DFT results

[r²SCAN] K₃MgZn₂As₃O₁₂ [C2]: electron band mass = 0.49 m0
[r²SCAN] Nb₂SbO₇F [Cmmm]: electron band mass = 0.35 m0